Simulation summary

| Crystal | Symmetry | Method | Remark | ΔE_f [eV atom⁻¹] |
|---|---|---|---|---|
| Sr2TiNbO6 | P4/mmm | SCAN | doubtful: it includes the strain energy of another functional's geometry | -3.4 |